r2SCAN meta-GGA predicts that Cd5 Pb1 S2 Se4 in #8 (under uniaxial strain of -1.5% in the [010] direction) has a lattice constant a of 19.05 Å, a lattice constant b of 4.243 Å, a lattice constant c of 8.737 Å, a density of 5.490 g/cm³, a mean distance to the nearest neighbour of 2.615 Å and a shortest distance from Cd to its first shell of neighbours of 2.519 Å.
PBE+D3(BJ) gives Hf3V2S2Se8 in P3m1 (+1.6% uniaxial strain along [1-100]) a lattice constant a of 3.607 Å, a lattice constant c of 29.23 Å, a density of 6.789 g/cm³, a mean distance to the nearest neighbour of 2.563 Å, a shortest distance from V to its first shell of neighbours of 2.400 Å and a longest distance from V to its first shell of neighbours of 2.567 Å.
DFT (PBE) predicts that Fe4 Ge5 Zr2 in #72 has a lattice constant a of 7.735 Å, a lattice constant b of 16.26 Å and a lattice constant c of 5.242 Å.
DFT (PBEsol) gives Ge1 Hf1 O8 Sn2 in #47 ((100) biaxial strain, ε = -1.6%) a lattice constant a of 3.170 Å, a lattice constant b of 6.555 Å, a lattice constant c of 6.584 Å, a density of 7.483 g/cm³, a mean distance to the nearest neighbour of 1.983 Å and a shortest distance from Ge to its first shell of neighbours of 1.915 Å.